Simulation summary

At the LDA level, germanium on the phosphorus site (GeP) (6-fold site) in ordered InP0.5Sb0.5 (P-1) (on 1 of 9 sublattice sites) shows a DOS near E_F (about ±0.4 eV) of 0.340 states/eV per atom.
According to HSE06, gallium on the aluminum site (GaAl) (13-fold site) in Ti6Ir7Al16 (Fm-3m) (on 1 of 16 sublattice sites) (remark: doubtful) has a DOS near E_F (about ±0.4 eV) of 0.384 states/eV per atom.
According to r2SCAN, Ti2Sn(10-10) surface (P63/mmc) (t_film = 12.2 Å) has an average nearest-neighbor distance ⟨d_NN⟩ of 2.740 Å, a height difference between the highest and lowest nuclei in the film of 11.26 Å and a shortest interatomic distance d_min of 2.695 Å.
At the PBEsol+DMFT level, CoSbS (P21/c) shows a largest lasting magnetic moment of any d shell in the paramagnetic regime of 0.065 Bohr magnetons, a maximum equal-time d-shell moment of 1.337 Bohr magnetons and a quasiparticle mass enhancement factor m*/m_b of 1.218.
At the HSE06 level, chlorine on the carbon site (ClC) (site 3 of 4) in 8H-SiC (12.5% Cl-doped) shows a computed E_LUMO − E_HOMO of 0.000 eV.
According to PBEsol, niobium on the cadmium site (NbCd) in cubic CdTe (12.5% Nb-doped) has a M_tot per cell of 2.926 Bohr magnetons and a largest single-site spin moment (m_max) of 1.671 Bohr magnetons.
At the rVV10 level, TaTi2Sn2Se10 (C2/m) shows a DOS near E_F (about ±0.4 eV) of 0.406 states/eV per atom, a G_Hill of 18.52 GPa, a Young's modulus (Voigt–Reuss–Hill average) of 47.78 GPa and a Hill-averaged Poisson ratio of 0.290.
At the PBEsol level, a neutral vacant molybdenum site (VMo) (site 2 of 2) in Mo2IrRh (Pmm2) (32-atom simulation cell) shows a DOS near E_F (about ±0.4 eV) of 0.837 states/eV per atom.